Calculated properties

compound	symmetry	system	theory	remark	ΔE<sub>B</sub>(Sb 3d) relative to the perfect crystal [eV]
zinc-blende GaSb	F-43m	vacancy of Ga next to a vacancy of Sb, charge 0, atom: Sb with 4 Ga at 2.62 to 2.69 Å, 4.4 Å from the defect	PBEsol ΔSCF on r2SCAN geometries	such values missed their lab check, which had only other elements; one k-point can split like atoms by about 0.3 eV	0.20